{"formula": "orthorhombic ordered Hf0.25Zr0.25Ti0.5TaGe", "sg": "Amm2", "case": "pressurized to 16 GPa", "xc": "r²SCAN", "DOS within ~0.4 eV of EF [states/eV per atom]": 0.475}